First-principles data

cubic ScGe3 in #221 was studied in r2SCAN, where its net transport spin polarization along the majority-spin direction equals 0.00 %, its lowest Drude plasma frequency in any crystal direction equals 8.58 eV, its plasma frequency maximized over polarization directions equals 8.58 eV, its ρ0λ equals 7.2 10⁻¹⁶ Ω m², its product of bulk resistivity and mean free path along the most favourable axis equals 7.2 10⁻¹⁶ Ω m² and its product of bulk resistivity and mean free path along the least favourable axis equals 7.2 10⁻¹⁶ Ω m².
Within r2SCAN, tetragonal Y5Zn2Bi in #140 is found to have a net transport spin polarization along the majority-spin direction of 8 %, a lowest Drude plasma frequency in any crystal direction of 1.67 eV, a plasma frequency maximized over polarization directions of 1.90 eV, a ρ0λ of 39.8 10⁻¹⁶ Ω m², a product of bulk resistivity and mean free path along the most favourable axis of 35.7 10⁻¹⁶ Ω m² and a product of bulk resistivity and mean free path along the least favourable axis of 42.2 10⁻¹⁶ Ω m².
Within r2SCAN, orthorhombic PtSi2 in #58 is found to have a net transport spin polarization along the majority-spin direction of 0.00 %, a lowest Drude plasma frequency in any crystal direction of 3.32 eV, a plasma frequency maximized over polarization directions of 4.91 eV, a ρ0λ of 18.5 10⁻¹⁶ Ω m², a product of bulk resistivity and mean free path along the most favourable axis of 12.7 10⁻¹⁶ Ω m² and a product of bulk resistivity and mean free path along the least favourable axis of 24.8 10⁻¹⁶ Ω m².
Lu3HfN4 in Cmmm was studied in r2SCAN, where its net transport spin polarization along the majority-spin direction equals 0.00 %, its lowest Drude plasma frequency in any crystal direction equals 5.10 eV, its plasma frequency maximized over polarization directions equals 5.42 eV, its ρ0λ equals 18.0 10⁻¹⁶ Ω m², its product of bulk resistivity and mean free path along the most favourable axis equals 17.3 10⁻¹⁶ Ω m² and its product of bulk resistivity and mean free path along the least favourable axis equals 19.3 10⁻¹⁶ Ω m².
cubic PtZn4 in #229 was studied in r2SCAN, where its net transport spin polarization along the majority-spin direction equals 0.00 %, its lowest Drude plasma frequency in any crystal direction equals 1.22 eV, its plasma frequency maximized over polarization directions equals 1.22 eV, its ρ0λ equals 105.9 10⁻¹⁶ Ω m², its product of bulk resistivity and mean free path along the most favourable axis equals 105.9 10⁻¹⁶ Ω m² and its product of bulk resistivity and mean free path along the least favourable axis equals 105.9 10⁻¹⁶ Ω m².
tetragonal GaSn2Ge2 in #82 was studied in r2SCAN+rVV10, where its net transport spin polarization along the majority-spin direction equals 0.00 %, its root-mean-square band velocity at EF equals 6.77 10⁵ m/s, its lowest Drude plasma frequency in any crystal direction equals 4.05 eV, its ρ0λ equals 21.2 10⁻¹⁶ Ω m², its product of bulk resistivity and mean free path along the most favourable axis equals 18.9 10⁻¹⁶ Ω m² and its product of bulk resistivity and mean free path along the least favourable axis equals 22.5 10⁻¹⁶ Ω m².
Within r2SCAN, cubic NbW3 in #225 is found to have a net transport spin polarization along the majority-spin direction of 0.00 %, a lowest Drude plasma frequency in any crystal direction of 7.03 eV, a plasma frequency maximized over polarization directions of 7.03 eV, a ρ0λ of 9.3 10⁻¹⁶ Ω m², a product of bulk resistivity and mean free path along the most favourable axis of 9.3 10⁻¹⁶ Ω m² and a product of bulk resistivity and mean free path along the least favourable axis of 9.3 10⁻¹⁶ Ω m².
Within r2SCAN, hexagonal Mg2SbN in #194 is found to have a net transport spin polarization along the majority-spin direction of 0.00 %, a lowest Drude plasma frequency in any crystal direction of 0.11 eV, a plasma frequency maximized over polarization directions of 7.95 eV, a ρ0λ of 19.7 10⁻¹⁶ Ω m², a product of bulk resistivity and mean free path along the most favourable axis of 13.2 10⁻¹⁶ Ω m² and a root-mean-square band velocity at EF of 16.91 10⁵ m/s.
tetragonal AgHgCd in #107 was studied in r2SCAN+rVV10, where its net transport spin polarization along the majority-spin direction equals 0.00 %, its root-mean-square band velocity at EF equals 14.36 10⁵ m/s, its lowest Drude plasma frequency in any crystal direction equals 7.97 eV, its ρ0λ equals 10.8 10⁻¹⁶ Ω m², its product of bulk resistivity and mean free path along the most favourable axis equals 10.5 10⁻¹⁶ Ω m² and its product of bulk resistivity and mean free path along the least favourable axis equals 11.6 10⁻¹⁶ Ω m².
Within r2SCAN+rVV10, rhombohedral Bi2SbTe in #166 is found to have a net transport spin polarization along the majority-spin direction of 0.00 %, a root-mean-square band velocity at EF of 11.62 10⁵ m/s, a lowest Drude plasma frequency in any crystal direction of 8.33 eV, a ρ0λ of 8.4 10⁻¹⁶ Ω m², a product of bulk resistivity and mean free path along the most favourable axis of 8.0 10⁻¹⁶ Ω m² and a product of bulk resistivity and mean free path along the least favourable axis of 8.6 10⁻¹⁶ Ω m².
rhombohedral SbTe4 in #166 was studied in r2SCAN, where its net transport spin polarization along the majority-spin direction equals 0.00 %, its lowest Drude plasma frequency in any crystal direction equals 5.67 eV, its plasma frequency maximized over polarization directions equals 6.44 eV, its ρ0λ equals 13.3 10⁻¹⁶ Ω m², its product of bulk resistivity and mean free path along the most favourable axis equals 12.5 10⁻¹⁶ Ω m² and its product of bulk resistivity and mean free path along the least favourable axis equals 15.2 10⁻¹⁶ Ω m².
Within r2SCAN+rVV10, ScTe in R-3m is found to have a net transport spin polarization along the majority-spin direction of 0.00 %, a root-mean-square band velocity at EF of 3.59 10⁵ m/s, a lowest Drude plasma frequency in any crystal direction of 3.11 eV, a ρ0λ of 20.0 10⁻¹⁶ Ω m², a product of bulk resistivity and mean free path along the most favourable axis of 19.5 10⁻¹⁶ Ω m² and a product of bulk resistivity and mean free path along the least favourable axis of 20.2 10⁻¹⁶ Ω m².
cubic Ba2ZnSbO6 in #225 was studied in r2SCAN+rVV10, where its net transport spin polarization along the majority-spin direction equals -100 %, its root-mean-square band velocity at EF equals 1.79 10⁵ m/s, its lowest Drude plasma frequency in any crystal direction equals 2.01 eV, its ρ0λ equals 23.0 10⁻¹⁶ Ω m², its product of bulk resistivity and mean free path along the most favourable axis equals 23.0 10⁻¹⁶ Ω m² and its product of bulk resistivity and mean free path along the least favourable axis equals 23.0 10⁻¹⁶ Ω m².
Lu3Se2S2 in Cmmm was studied in r2SCAN+rVV10, where its net transport spin polarization along the majority-spin direction equals 0.00 %, its root-mean-square band velocity at EF equals 8.30 10⁵ m/s, its lowest Drude plasma frequency in any crystal direction equals 3.41 eV, its ρ0λ equals 26.0 10⁻¹⁶ Ω m², its product of bulk resistivity and mean free path along the most favourable axis equals 23.4 10⁻¹⁶ Ω m² and its product of bulk resistivity and mean free path along the least favourable axis equals 32.1 10⁻¹⁶ Ω m².
Within r2SCAN, cubic ordered Ta0.75Nb0.25C in #221 is found to have a net transport spin polarization along the majority-spin direction of 0.00 %, a lowest Drude plasma frequency in any crystal direction of 7.94 eV, a plasma frequency maximized over polarization directions of 7.94 eV, a ρ0λ of 7.3 10⁻¹⁶ Ω m², a product of bulk resistivity and mean free path along the most favourable axis of 7.3 10⁻¹⁶ Ω m² and a product of bulk resistivity and mean free path along the least favourable axis of 7.3 10⁻¹⁶ Ω m².
monoclinic LaY2C6 in #12 was studied in r2SCAN, where its net transport spin polarization along the majority-spin direction equals 0.00 %, its lowest Drude plasma frequency in any crystal direction equals 5.52 eV, its plasma frequency maximized over polarization directions equals 6.87 eV, its ρ0λ equals 12.3 10⁻¹⁶ Ω m², its product of bulk resistivity and mean free path along the most favourable axis equals 9.6 10⁻¹⁶ Ω m² and its product of bulk resistivity and mean free path along the least favourable axis equals 14.5 10⁻¹⁶ Ω m².
Within r2SCAN+rVV10, monoclinic HgCdZn in #15 is found to have a net transport spin polarization along the majority-spin direction of 0.00 %, a root-mean-square band velocity at EF of 10.87 10⁵ m/s, a lowest Drude plasma frequency in any crystal direction of 6.12 eV, a ρ0λ of 12.3 10⁻¹⁶ Ω m², a product of bulk resistivity and mean free path along the most favourable axis of 11.3 10⁻¹⁶ Ω m² and a product of bulk resistivity and mean free path along the least favourable axis of 14.7 10⁻¹⁶ Ω m².
HfZr2Pd in P4/nmm was studied in r2SCAN, where its net transport spin polarization along the majority-spin direction equals 0.00 %, its lowest Drude plasma frequency in any crystal direction equals 3.11 eV, its plasma frequency maximized over polarization directions equals 4.18 eV, its ρ0λ equals 12.7 10⁻¹⁶ Ω m², its product of bulk resistivity and mean free path along the most favourable axis equals 10.6 10⁻¹⁶ Ω m² and its product of bulk resistivity and mean free path along the least favourable axis equals 20.6 10⁻¹⁶ Ω m².
Within r2SCAN, CoN in F-43m is found to have a net transport spin polarization along the majority-spin direction of 0.00 %, a lowest Drude plasma frequency in any crystal direction of 4.88 eV, a plasma frequency maximized over polarization directions of 4.88 eV, a ρ0λ of 9.3 10⁻¹⁶ Ω m², a product of bulk resistivity and mean free path along the most favourable axis of 9.3 10⁻¹⁶ Ω m² and a product of bulk resistivity and mean free path along the least favourable axis of 9.3 10⁻¹⁶ Ω m².
cubic Cs3In5F12 in #229 was studied in r2SCAN+rVV10, where its net transport spin polarization along the majority-spin direction equals 0.00 %, its root-mean-square band velocity at EF equals 4.86 10⁵ m/s, its lowest Drude plasma frequency in any crystal direction equals 2.54 eV, its ρ0λ equals 37.7 10⁻¹⁶ Ω m², its product of bulk resistivity and mean free path along the most favourable axis equals 37.7 10⁻¹⁶ Ω m² and its product of bulk resistivity and mean free path along the least favourable axis equals 37.7 10⁻¹⁶ Ω m².
hexagonal TlTiS2 in #194 was studied in r2SCAN, where its net transport spin polarization along the majority-spin direction equals 0.00 %, its lowest Drude plasma frequency in any crystal direction equals 1.52 eV, its plasma frequency maximized over polarization directions equals 4.66 eV, its ρ0λ equals 15.8 10⁻¹⁶ Ω m², its product of bulk resistivity and mean free path along the most favourable axis equals 11.2 10⁻¹⁶ Ω m² and its product of bulk resistivity and mean free path along the least favourable axis equals 88.1 10⁻¹⁶ Ω m².
orthorhombic rhodium ditelluride in #62 was studied in r2SCAN, where its net transport spin polarization along the majority-spin direction equals 0.00 %, its lowest Drude plasma frequency in any crystal direction equals 1.29 eV, its plasma frequency maximized over polarization directions equals 2.92 eV, its ρ0λ equals 39.2 10⁻¹⁶ Ω m², its product of bulk resistivity and mean free path along the most favourable axis equals 22.8 10⁻¹⁶ Ω m² and its product of bulk resistivity and mean free path along the least favourable axis equals 83.2 10⁻¹⁶ Ω m².
cubic Y4SbTe3 in #221 was studied in r2SCAN, where its net transport spin polarization along the majority-spin direction equals 0.00 %, its lowest Drude plasma frequency in any crystal direction equals 4.93 eV, its plasma frequency maximized over polarization directions equals 4.93 eV, its ρ0λ equals 15.5 10⁻¹⁶ Ω m², its product of bulk resistivity and mean free path along the most favourable axis equals 15.5 10⁻¹⁶ Ω m² and its product of bulk resistivity and mean free path along the least favourable axis equals 15.5 10⁻¹⁶ Ω m².
orthorhombic Ta4BTe4 in #55 was studied in r2SCAN, where its net transport spin polarization along the majority-spin direction equals 0.00 %, its lowest Drude plasma frequency in any crystal direction equals 0.86 eV, its ħω_p,max (r2SCAN) equals 2.46 eV, its ρ0λ equals 49.7 10⁻¹⁶ Ω m², its product of bulk resistivity and mean free path along the most favourable axis equals 22.5 10⁻¹⁶ Ω m² and its product of bulk resistivity and mean free path along the least favourable axis equals 137.7 10⁻¹⁶ Ω m².